DFT results

| Compound | Symmetry | Functional | Distance to the next valence band [eV] |
|---|---|---|---|
| yttrium orthoscandate (YScO$_3$) | Ibca | r2SCAN | 0.00 |
| BaMg2As2 | I4/mmm | r2SCAN+rVV10 | 0.49 |
| (C$_{12}$H$_{14}$N$_2$)Cl$_2$ | P-1 | r2SCAN+rVV10 | 0.06 |
| Ag$_2$SrGeS$_4$ | Pmn2$_1$ | r2SCAN+rVV10 | 0.31 |